DFT results

formula	space group	theory	long-wavelength index of refraction	ε∞	index of refraction at 589 nm	optical birefringence (λ → ∞)	Δn(589 nm)	constringence
Ni(NO3)2	R-3	r2SCAN+U shifted to the HSE06 gap	1.75	3.07	1.78	0.057	0.060	33